Computed values

1. orthorhombic CsAlSe2 (Ama2, orthorhombic): PBEsol maximum phonon frequency at Γ (simulation cell) 437.9 cm⁻¹
2. monoclinic AgZnInS3 (Cm, monoclinic): PBEsol enthalpy of formation -0.55 eV per atom
3. TiPd2Zn (P4/mmm): r2SCAN product of resistivity and electron mean free path in the ab plane 8.763 10⁻¹⁶ Ω m², (ρλ)_c 22.08 10⁻¹⁶ Ω m²
4. tetragonal LaPdAsF (P4/nmm, tetragonal): PET-MAD-S 1.6 (machine-learned potential) (remark: doubtful: it relaxed to a cell whose proportions differ from the given one's by over 8%) K_0 96 GPa